Task: estimate the r2SCAN result for NbGa (No. 63).
Answer: wavelength (dip in reflectance) 400 nm and reflectance (dip in reflectance) 45 %